Computed values

| Compound | Space group | Case | Method | Result | observed |
|---|---|---|---|---|---|
| HgZn7Ge8Te8O48 | P312 | - | r2SCANh | E_f -1.40 eV atom⁻¹ | - |
| Nb4MoSn2Si | I4/mcm | (100) surface | DFT-r2SCAN | vacuum work function 4.27 eV | - |
| Ir₅ZnGa₄(111) surface | P4/mmm | - | DFT-r2SCAN | vacuum work function 5.02 eV | - |
| Ba4Cu2O7 | Cmmm | - | DFT-r2SCAN | E_f -2.01 eV atom⁻¹ | - |
| In₈Te₁₂Se₃ | C2/c | - | r2SCAN+rVV10 | V/N 33.2 Å3/atom | - |
| PrNiSn₂(131) surface | Cmcm | - | RPBE | RPBE adsorption energy of H -0.04 eV; RPBE adsorption energy of S -1.30 eV; ΔE_H* − ΔE_S* (RPBE) 1.26 eV | - |
| Hf₃CSb(010) surface | Cmcm | - | BEEF-vdW, on RPBE's structures | BEEF-vdW hydrogen adsorption energy E_ads -0.92 eV | - |
| BaP₃ | P2₁/c | - | r2SCAN+rVV10 | calculated energy gap 1.59 eV | - |
| MnZr23N12 | Pmm2 | no spin | DFT-r2SCAN | E_f -1.29 eV atom⁻¹ | - |
| Sr₂In₂O₅ | Pnma | - | DFT-r2SCAN | E_f -2.36 eV atom⁻¹ | - |
| Nb₅Si₃B(101̄0) surface | P6₃/mcm | - | DFT-PBEsol | vacuum work function 4.67 eV | - |
| TiS2 | R-3m | - | r2SCAN+rVV10 | crystallographic density D_x 2.93 g cm⁻³; energy relative to the most stable decomposition products 27 meV/atom; cohesive energy 5.18 eV atom⁻¹ | TiS2 (P-3m1): cohesive energy = 4.94 eV per atom (heats of formation); TiS2 (hexagonal, P-3m1): density = 3.22 g/cm³ |
| Mg₆TiO₈ | Fm3̄m | - | DFT-r2SCAN | STH level depth 1.94 eV; self-trapping energy of the hole polaron 0.579 eV | - |
| Li₅TiP₃ | C2/c | - | DFT-HSE06 | magnetization M 0.00 Bohr magnetons per atom | - |
| IrGa15Bi8P8 | C2 | - | r2SCAN+rVV10 | E_f -0.15 eV atom⁻¹ | - |
| MgTa₂N₃ | P6₃/mcm | start: HSE06 | G0W0@HSE06 | minimum direct G0W0 band gap (HSE06 starting point) 0.17 eV; difference between the lowest direct and fundamental band gaps (E_dir − E_g) from G₀W₀ on top of HSE06 0.00 eV | - |